Calculated properties

Al3PtNiRu (C2/m)
functional: DFT-r2SCAN
mean distance from Ni to its 14 nearest neighbours: 2.740 Å
mean distance from Pt to its 14 nearest neighbours: 2.749 Å

Bi3SbTe6 (Cm), two-dimensional crystal, 1 layer
functional: PET-OMAD-S+D3(BJ) (machine-learned potential)
cleavage energy: 0.7 J/m²

ordered Ge0.5Si0.5O2 (C222_1), neutral missing Si atom, 24-atom cell
functional: mBJ
net spin moment of the cell: 4 μB
largest spin moment on one atom: 0.950 μB

TiVSi4 (F222), (110) surface, 4.1 Å film
functional: DFT-PBE
surface energy: 1.8 J/m²

Ca15Sr2Ba (C2/m)
functional: DFT-PBE
formation energy: 0.0 eV per atom

GaCaGe (P6_3/mmc), neutral missing Ca atom (next to 6 Ge), 36-atom cell
functional: DFT-PBEsol
mean outward shift of the defect site's first shell of neighbours: -0.040 Å
largest shift of a host atom: 0.095 Å

stishovite (SiO2) (P42/mnm), (100) surface, 10.6 Å film
functional: optB88-vdW
surface energy: 1.6 J/m²
experiment: SiO2 (phase not stated): mean surface energy 0.287 J/m² (surface free energy in vacuo)

ZrSiC2(11-20) (P6_3mc), 8.3 Å film
functional: DFT-PBE
electron affinity: 2.7 eV

CsCl-type RbBr(110) (Pm-3m), 17.3 Å film
functional: DFT-PBE
ionization energy: 5.0 eV

GaS, two-dimensional crystal
functional: optB86b-vdW
electron affinity: 4.1 eV

ordered Ga0.75Al0.25P0.5As0.5 (R3m)
functional: HSE06+D3(BJ)
theoretical smallest direct gap: 2.048 eV

In6Se5S (Cm)
functional: SevenNet-l3i5+D3(BJ) (machine-learned potential)
shear modulus (Hill average): 12.03 GPa
Young's modulus (Hill average): 31.66 GPa
Poisson's ratio (Hill average): 0.316

Al3BN4, two-dimensional crystal
functional: rSCAN
remark: doubtful: it includes the strain energy of another functional's geometry
energy of mixing from BN and AlN as such sheets: 205.8 meV/atom

CuScSTe (Pmm2), substitutional Zr on the Sc site, 1 in 8
functional: DFT-r2SCAN
substitution energy: 0.9 eV

Rh3Te4 (C2/m)
functional: DFT-PBEsol
density of states within about 0.2 eV of the Fermi level: 0.555 states/eV per atom

ordered Zn0.4Cd0.6S0.2Se0.4Te0.4 (Cm)
functional: PET-OMat-S (machine-learned potential)
transverse speed of sound in a polycrystal: 1.846 km/s
elastic Debye temperature: 201.2 K